compound; symmetry; system; theory; remark; result
wurtzite AlN; P63mc; Mn_Al, charge +2, spin 1, about C3v symmetry, nucleus: Al with 4 N at 1.89 Å, 5.02 Å from the atom with the most spin; PBEsol on HSE06 geometries; -; "²⁷Al quadrupolar coupling constant -0.08 MHz; atomic spin population (Voronoi partitioning) 0.000 electrons"
hydroxylated anatase TiO2(001) at a terminal OH coverage of 4.7 nm⁻²; -; "O atom (in C11H18OTi; bonded to C and Ti) of the adsorbed product of the step O-H* + O-Ti(C5Me5)(OMe)2* → (O)2Ti(C5Me5)(OMe)* + MeOH (earlier: Ti(C5Me5)(OMe)3 binds at O-H and loses OMe as MeOH), surface coverage 0.78 nm⁻²"; PBEsol ΔSCF on r²SCAN+rVV10 geometries; "its lab check passed, but had no case like this; the real surface's full reconstruction is left out; the product may have lower forms"; "E_B(O 1s) (adsorbate-free surface E_vac = 0, calibrated to one experimental line) 536.94 eV; O 1s chemical shift referenced to the substrate's own O 1s line 1.25 eV"
solid InF3; R-3c; etch reaction InF3(s) + CH3CN(g) → InF3(CH3CN)(g); ωB97M-V//r²SCAN+rVV10; only r2SCAN+rVV10 has a lab check's verdict; energy of the overall reaction per atom removed 2.35 eV
reaction MoH2(EtCp)2* → MoH2(cyclo[C(CHCH3)CHCHCHCH])(EtCp)* + H* on Mo(110) precovered with 9.1 H per nm²; -; supercell area of 1.75 nm²; harmonic transition-state theory on r²SCAN+rVV10//rev-vdW-DF2; "the same calculation in rev-vdW-DF2 missed its lab check on clean surfaces' barriers; an adsorbate's ring lies on the surface, and has nearly left its metal; may be too fast, as any rise to the separated fragments isn't counted"; "log₁₀ of the forward rate constant k_f (s⁻¹) at 200 °C 7.0; log₁₀ of the forward rate constant k_f (s⁻¹) at 300 °C 7.9; log₁₀ of the forward rate constant k_f (s⁻¹) at 400 °C 8.6"
Rh substituting for one Cu atom at a depth of 5.4 Å in Cu(100); -; -; rev-vdW-DF2; this method missed its lab check on pure metals; E_sub (Rh replacing Cu, solid Rh and Cu as references) -0.01 eV
gaseous ScCl2(NiPr2)⁻; -; doublet, anion of: dichloro(diisopropylamido)scandium; ωB97X-D3(BJ); -; "Sc Hirshfeld charge 0.22 e; Hirshfeld charge on each Cl atom -0.40 e; Hirshfeld fragment charge, NiPr₂ -0.42 e; Hirshfeld spin on Sc 0.89; per-atom Cl Hirshfeld spin population 0.02; Hirshfeld spin population on the diisopropylamido ligand 0.07"
hcp-Ru STGB (20-21)[1-210] with F solute; -; Ru substitutional site, 1.4 Å off the boundary plane, 1 solute/0.72 nm²; r2SCAN; this method missed its lab check; solute binding energy relative to a substitutional site in bulk Ru, negative if bound -0.39 eV
zircon (ZrSiO4); -; Ni_Si; r2SCAN; -; "nearest-neighbor Ni-O distance (charge state -1) 1.79 Å; Ni dopant offset from the lattice site at q = -1 0.00 Å; nearest-neighbor Ni-O distance (charge state -2) 1.84 Å; Ni dopant offset from the lattice site at q = -2 0.12 Å; nearest-neighbor Ni-O distance (charge state -3) 1.87 Å; Ni dopant offset from the lattice site at q = -3 0.05 Å"
tetragonal P4mm PbZr0.5Ti0.5O3(001) ferroelectric capacitor with Au(001) electrodes under short-circuit boundary conditions; -; 17 cation planes thick, ending in (Zr,Ti)O2, ordered alloy, fcc Au strained to fit the film, abrupt single-domain model, planes counted from the interface that the polarization points away from; r²SCAN+rVV10; not checked against measurements; "average cation Bader charge in cation layer 7 2.47 e; average cation Bader charge in cation layer 8 1.40 e; average cation Bader charge in cation layer 9 2.47 e; average cation Bader charge in cation layer 10 1.40 e; average cation Bader charge in cation layer 11 2.47 e; average cation Bader charge in cation layer 12 1.40 e"
non-crystalline In-Zn oxide of metal composition In:Zn = 2:1; -; "In atom (bonded to 5 O; to 6 O without the defect; 2.46 Å from the defect) at an O vacancy (charge 0; the missing O was bonded to 4 In; nearest metals In at 1.7 Å, In at 2.4 Å, In at 2.5 Å, In at 2.8 Å and Zn at 3.7 Å)"; HSE06 on r²SCAN geometries; "such values missed their lab check, which had only other elements; a learned potential made the glass; includes a lasting rearrangement of the glass"; ¹¹⁵In quadrupolar coupling constant C_Q 302 MHz
ordered Hf0.5Zr0.5O2; P21; Li_Hf, ordered alloy; r²SCAN with HSE06 band edges; "the host's gap may be too narrow; the carriers probably lie mostly on the host's atoms"; "(-3/-1) level relative to the valence band maximum 1.60 eV; (-3/-1) level's depth below the conduction band minimum 4.11 eV"
layer of SiO2 on top of Si3N4; -; "added Sb atom (bonded to 3 N at 2.11 to 2.43 Å and 1 Si at 2.62 Å; 6.5 Å into the amorphous Si3N4 from the interface) at a Si dangling bond (backed by three N) with Sb in place of the Si (charge -2; 6.5 Å into the amorphous Si3N4 from the interface) in a stack"; PBEsol ΔSCF on HSE06 geometries; "atoms' shifts narrowly missed their lab check; one small model of the interface; the defect has rebonded away from its first site"; Sb 3d binding energy measured from the amorphous Si3N4 valence-band maximum minus that of gaseous SbH3 measured from the vacuum level -8.65 eV
m-HfO2; -; H_i-Nb_Hf complex, lowest-energy configuration for each charge state; HSE06; not checked against measurements; "relaxation volume in charge state +1 with the Fermi level at the valence band maximum -1.0 Å³; trace of the relaxation volume tensor for q = +1, E_F at the CBM -0.9 Å³"
cubic Y2O3; Ia-3; F on O's site next to F on O's site, charge -1, spin 1/2, about C1 symmetry, nucleus: Y with 6 O at 2.25 to 2.37 Å, 3.67 Å from the atom with the most spin; HSE06; "hardly checked against measurements for such a metal; the orbital term is left out, and may be large; the isotropic part lacks core polarization"; "smallest-magnitude principal component of A(⁸⁹Y) -15.9 MHz; ⁸⁹Y hyperfine A-tensor eigenvalue of second-largest magnitude -16.8 MHz; yttrium-89 principal hyperfine coupling of greatest magnitude -25.0 MHz"
amorphous 4:1:1 indium-gallium-zinc oxide; -; "Zn atom (bonded to 4 O; 2.31 Å from the defect) at an O vacancy holding two H (charge 0; as two H on metals; the missing O was bonded to 3 In; nearest metals In at 2.1 Å, In at 2.2 Å, In at 2.2 Å, In at 3.0 Å and In at 3.4 Å)"; r2SCAN; "such values missed their lab check; a learned potential made the glass"; "C_Q(⁶⁷Zn) 23.0 MHz; electric-field-gradient (EFG) asymmetry η 0.49"
Ti; P63/mmc; [1-100]-oriented open step edge on the (0001) face, 1 ML high, unreconstructed; RPBE on rescaled PBEsol geometries; "not checked against measurements; fitted to a few narrow terraces"; inverse-square step repulsion constant A (A/w² contribution to the step energy per length at separation w) 300 meV Å
zero-bias junction of FE Hf0.5Zr0.5O2(001) (Pca2_1) with Ta-terminated TaN(111) on both sides; -; 8 cation planes thick, ordered alloy, rock-salt TaN strained to fit the film, abrupt single-domain model, polarization counted from cubic fluorite, with 1 O removed for each outermost cation at its top interface, polarized away from the top interface; PBEsol on r²SCAN+rVV10 geometries; not checked against measurements; electric field across the film thickness (negative when opposing the polarisation) 1.8 MV/cm
clean GaN(10-10); -; "Cl atom (bonded to Zr, and to Ga of the surface; one of 4 alike) of intact adsorbed ZrCl4, surface coverage 1.01 nm⁻²"; PBEsol ΔSCF on r²SCAN+rVV10 geometries; its lab check passed, but had no case like this; E_B(Cl 2p3/2) (adsorbate-free surface E_vac = 0, calibrated to one experimental line) 204.12 eV
fourth transition state in the aqueous cleavage of the Si-O bond of Si(C(CH3)3)(OH)2-OSiH3 (a cluster model of a low-k film or a silane's monolayer) by HF with H3O⁺; -; "3 further explicit waters, etchant at 1 mol/L, its parts already together, associative path; at this point: Si-O breaks"; ωB97M-V/SMD//B3LYP-D4; -; "WBI of the Si–O bond to the leaving group 0.16; charge of the central Si in Knizia's intrinsic atomic orbital scheme 1.82 e; IAO charge q(O) of the leaving atom -0.87 e"
distorted, bare (100) slab of cubic TaN; -; C atom (bonded to 3 H and C) of intact adsorbed BuSH, surface coverage 0.65 nm⁻²; r²SCAN on r²SCAN+rVV10 geometries; "the thin slab distorts; the surface is metastable, as it has a lower form"; ground-state Bader charge of C -0.04 e
oxygen interstitial (O_i) in amorphous In-Zn oxide with In:Zn = 5:1; -; at a site where it rests at charge 0 as a peroxide ion, with O bonded to Zn at 1.98 Å, Zn at 2.05 Å, In at 2.22 Å, and O bonded to Zn at 2.01 Å, In at 2.42 Å, In at 2.44 Å; r2SCAN; "a learned potential made the glass; not checked against measurements, and a related check on crystals missed; the RPA puts such levels lower in energy; one site in one model; includes a lasting rearrangement of the glass"; (-2/0) level's depth below the conduction band minimum 0.44 eV
Fe at the Cu(111)/TaN(0001) coincidence interface with Ta-terminated WC-type TaN; -; substituting on the most compressed Cu site, one solute atom per 0.66 nm², matched at 4:3 surface cells, rotated by 30°, TaN strained by -0.6% and -0.6%; r2SCAN; "not checked against measurements; an idealized interface, with no sites tried inside the TaN"; solute binding energy relative to a substitutional site in bulk Cu, negative if bound -0.08 eV
quartz (SiO2); P3221; V_O-Ge_Si complex, spin-polarized, total moment 1 μB at charge state -1 and 0 μB at charge state -2; HSE06; "the same atoms are lower as another defect; such energies were too low in their lab check"; "E_abs for electron photoemission to the conduction band from q = -2 (vertical) 1.97 eV; vertical transition energy for radiative hole capture, initial charge state -2 5.85 eV"
β-Ga2O3; C2/m; Cl_O-Be_Ga complex, charge +1, spin 1/2, on the Ga site with 4 O at a mean 1.84 Å and the O site with 3 Ga at a mean 1.91 Å, about C1 symmetry, nucleus: Cl with 1 Be at 2.15 Å and 2 Ga at 2.36 to 2.40 Å, part of the defect, 2.89 Å from the atom with the most spin; HSE06; "the isotropic part lacks core polarization; in a test radical the isotropic part was over 25% off the all-electron value"; "smallest-magnitude principal value of the ³⁵Cl hyperfine tensor -1.43 MHz; ³⁵Cl HFC tensor principal component (intermediate in magnitude) -1.50 MHz; ³⁵Cl principal hyperfine coupling constant of largest magnitude 13.0 MHz"